{"formula": "osmium", "sg": "P6₃/mmc", "case": "vacancy-trapped nitrogen, vacancy creation plus N insertion from a N₂ gas reservoir, N–Os coordination number 3", "xc": "RPBE on rescaled r²SCAN geometries", "remark": "not checked against measurements", "E_sol (no ZPE) [eV]": 4.51, "solution energy including r2SCAN zero-point energy [eV]": 4.54}